Q: What does r2SCAN meta-GGA give for the (11-20) surface of Mg2CdZnSe4 (P3m1) (4.2 Å film)?
A: The surface energy per unit area is 0.4 J/m².

Task: estimate the DFT (PBEsol) result for the NSc2Sn(11-20) surface (R-3m) (9.8 Å film).
Answer: surface energy per unit area 1.6 J/m²

Q: What does MS0 give for a neutral Ti interstitial in ZrTiCSe (P63mc) (32-atom cell)?
A: The DOS within ~0.4 eV of EF is 0.352 states/eV per atom.

Q: What does PET-OMat-S (machine-learned potential) give for a selenium-on-phosphorus substitution (site 3 of 4) in Ga7InP8 (Amm2) (1 in 16)?
A: The substitution energy E_sub is 0.0 eV.

Task: estimate the DFT (PBEsol) result for Co3Cu (Pmmn).
Answer: Poisson's ratio (Hill) 0.312, vL (polycrystal) 6.087 km s⁻¹, transverse wave speed cT in a polycrystalline solid 3.179 km s⁻¹ and Debye temperature from elastic constants 481.5 K

Q: What does HSE06 hybrid DFT give for Fe4Nb3P4Zr (Pm)?
A: The DOS within ~0.4 eV of EF is 0.281 states/eV per atom and the excess enthalpy over a mechanical mixture of Pnma ZrFeP and Pnma NbFeP is -1.188 meV atom⁻¹.

Q: What does SG4 give for C2Ge5Si9 (Pm)?
A: The theoretical highest occupied to lowest unoccupied eigenvalue gap is 0.000 eV.

Task: estimate the MVS result for L12-ordered CoPt3.
Answer: DOS within ~0.4 eV of EF 1.052 states/eV per atom, spin polarisation near the Fermi level -64.18 % and maximum site-projected spin moment 2.278 μB
Experimentally, it has an ordered moment of 1.64 μB (Cu3Au type, for Co, atomically ordered).

Task: estimate the HISS+SOC result for the (110) surface of GaAlSb2 (I-42d) (4.3 Å film).
Answer: CBM depth below vacuum 3.6 eV

Q: What does HSE06+D3(BJ) give for a nitrogen-on-sulfur substitution (site 2 of 3) in PdS6Ta2 (C2/m) (1 in 18)?
A: The DOS within ~0.4 eV of EF is 0.108 states/eV per atom.

Q: What does r2SCAN meta-GGA give for the LaOPZn(100) surface (P4/nmm) (6.0 Å film)?
A: The ionization energy is 3.9 eV.

Task: estimate the WC result for the (001) surface of Au2Pd3Sn2 (C2/m) (13.0 Å film).
Answer: electron work function 4.7 eV